{"formula": "AlGeSb", "sg": "R-3m", "xc": "SG4", "electronic DOS in a window of about ±0.2 eV centered on the Fermi energy [states/eV per atom]": 0.110}
{"formula": "BaCuSn", "sg": "P-6m2", "case": "with the lattice vectors of BaAuSn", "xc": "LDA", "electronic DOS in a window of about ±0.2 eV centered on the Fermi energy [states/eV per atom]": 0.489, "Fermi velocity averaged over the Fermi surface [10⁵ m/s]": 4.453}